Simulation summary

SnSi4C5 [I-4m2], under biaxial strain of +1.5% in the (001) plane, other dimensions fixed by PBE → strain-induced change in total energy 7.070 meV/atom, average in-plane stress (tensile positive) 6.447 GPa
Ag3Zn3Sn2 [Pm], under biaxial strain of +1% in the (010) plane, other dimensions fixed by r²SCAN+rVV10 → DOS near EF (about ±0.2 eV) 0.286 states/eV per atom
SrHfMoO6 [F-43m] by PBE (remark: doubtful) → directionally averaged hole effective mass (harmonic mean) 1.548 m₀
In2GaAs3 [Cc], +3% shear strain between [001] and [010] by PET-MAD-S 1.6 (machine-learned potential) → strain-induced change in total energy 2.553 meV/atom, τ 1.011 GPa